Simulation summary

## RuCu2Al (Pmmm)
HSEsol results
theoretical Eg: 0.00 eV

## BaMgIn3 (I-4m2), -0.5% (001) biaxial strain
HSE results
theoretical Eg: 0.00 eV

## FeB (Cmcm)
WC results
theoretical Eg: 0.00 eV
experiment: FeB (Pnma): band gap 0 eV (a metal, no gap)

## RbLiCl2 (P4/nmm)
DD-r2SCANH+SOC results
theoretical Eg: 8.41 eV